DFT results

HfZrO4 [Pc, no. 7], Sr_Hf-Ta_Hf complex, polar orthorhombic phase, Hf and Zr in alternate (001) planes, charge -2, spin 1/2, about C1 symmetry, nucleus: O with 1 Ta at 2.04 Å, 1 Zr at 2.13 Å and 1 Hf at 2.14 Å, 2.04 Å from the atom with the most spin / HSE06 / oxygen-17 hyperfine interaction tensor eigenvalue closest to zero: -3.72 MHz / ¹⁷O A-tensor eigenvalue of intermediate magnitude: 7.00 MHz / oxygen-17 hyperfine interaction tensor eigenvalue farthest from zero: 8.49 MHz / core-polarization contribution to the ¹⁷O isotropic hyperfine coupling constant: 1.11 MHz
AlN(10-10), with one NH2 on each top Al and one H on each top N, C atom (in C4H13N2Si; bonded to 3 H and N; one of 4 alike) of the adsorbed product of the step N-H* + SiH(NMe2)3 → N-SiH(NMe2)2* + HNMe2, coverage 1.08 per nm² / HSE06 ΔSCF on r2SCAN+rVV10 geometries (remark: its lab check passed, but had no case like this; the product may have lower forms) / C 1s binding energy (referenced to the vacuum level of the adsorbate-free surface, calibrated to one measured line): 290.17 eV
Co(0001) (clean surface), C atom (bonded to 3 H and C; one of 2 alike) of intact adsorbed iPrOH, adsorbed at a surface density of 1.19 × 10¹⁴ per cm² / r2SCAN ΔSCF on r2SCAN+rVV10 geometries (remark: not checked against measurements; the hole is probably overscreened in this small cell) / core-level C 1s binding-energy shift (relative to C bonded to 3 H and C in gaseous iPrOH, a mean over 2 such atoms, after adding the adsorbate-free surface's work function): -0.83 eV / final-state (screening) part of the C 1s shift (relative to C bonded to 3 H and C in gaseous iPrOH, a mean over 2 such atoms, after adding the adsorbate-free surface's work function): -2.01 eV
an As dangling bond (backed by two Ga and one As) near the interface of Al2O3 on As-terminated GaAs(001), 1.6 Å into the GaAs from interface 2, the lower As-terminated (001) face of GaAs against Al2O3, total charge +1, reaction: As-H + H on an anion → bare As + H2 / r2SCAN (remark: one path at one site in one model; the bonds that change differ from those named; an end point may not be fully relaxed; more than one step, with one saddle converged; the path dips below its end; only H's modes are counted; not checked against measurements) / ZPE correction to the forward barrier (H): -0.077 eV / zero-point energy of the transition state minus that of the reactant state, with deuterium: -0.054 eV / zero-point correction to the reverse barrier with hydrogen: 0.135 eV / zero-point correction to the reverse barrier with deuterium: 0.096 eV / ΔE_ZPE (reaction, H): -0.212 eV / ZPE(final state) − ZPE(initial state), D isotope: -0.150 eV
2D SnSiS2 (SnS prototype), top Si+S, bottom Sn+S, PE phase, fully optimized cell / r2SCAN+rVV10 (remark: not checked against measurements; the gap closes away from the polar form, so it's sensitive to the k-mesh) / relative energy E_rel with the polar configuration as reference: 347.70 meV per 4-atom cell
loss of one H atom from adsorbed CH3OH to the Mo(110) surface, leaving CH3O* and H*, at a CO precoverage of 12.5 per nm², slab cell with a surface area of 1.12 nm² / rev-vdW-DF2 (remark: this method missed its lab check on clean surfaces' barriers; any barrier to entering the layer is left out) / TS energy vs. gas-phase reactant: 0.05 eV
PtAl2 [Fm-3m, no. 225], Fe solute, Δμ_i ≤ 0 and vacancy E_f ≥ 0 as the only bounds on the rich limits, no limits from other compounds / optB86b-vdW on r2SCAN geometries (remark: the same calculation in r2SCAN missed its lab check) / equilibrium activation energy Q for diffusion via Al vacancies in the Pt-rich limit, measured from its lowest-energy site: 1.91 eV / equilibrium activation energy for diffusion by the Al vacancy mechanism, relative to its most stable site (Al-rich limit): 5.17 eV
dissociation of adsorbed SiH3N(CH3)2 into SiH2N(CH3)2* and H* on Si-terminated NbSi2(10-12) bearing 3.9 CH3O per nm², slab cell with a surface area of 1.53 nm² / harmonic transition-state theory on RPBE//rev-vdW-DF2 (remark: the layer rearranges into a higher form than its reference, and a lower one may exist; may be too fast, as any rise to the separated fragments isn't counted) / log10(reaction probability per collision from the gas) at 300 °C, site blocking by the layer ignored: -6.2
free-standing monolayer h-BN with a triangular 16-atom hole (ten B and six N) whose 12 rim atoms are replaced by O, supercell of the sheet containing 112 atoms / HSE06-D3(BJ) on r2SCAN+rVV10 geometries / computed gap between the filled and empty levels at Γ: 6.05 eV
wurtzite ZnO [P63mc], Mo on Zn's site, net spin 1 μB at charge +3 and 2 μB at charge +2 / HSE06 (remark: from an extrapolated curve; such barriers missed their lab check, and real ones can be far lower) / electron capture barrier E_b (classical, CCD, initial charge state q = +3): 0.03 eV / height of the crossing point above the initial-state minimum in the configuration coordinate diagram, hole capture at q = +2: 0.00 eV
corundum (Al2O3), Ga_Al-Zr_Al complex, ground-state configuration in each charge state / DD-r2SCAN (remark: not checked against measurements) / charge-state -1 relaxation volume, Fermi level pinned to the valence band edge: 21.5 Å^3 / relaxation volume ΔV_rel of the -1 charge state, Fermi energy at the conduction band edge: 13.5 Å^3 / strain derivative of the defect formation energy, dE_f/dε, for biaxial tension in the (001) plane, q = -1, E_F at the VBM: -773 meV/% / dE_f/dε (uniaxial stress ∥ [100], tensile ε > 0, q = -1, E_F = E_VBM): -273 meV/%
Ge(100)-p(2×2) (clean, buckled dimers), intact adsorbed HNMe2, adsorbed at a surface density of 0.78 × 10¹⁴ per cm² / r2SCAN on r2SCAN+rVV10 geometries / change in vacuum level on adsorption (after minus before): -0.84 eV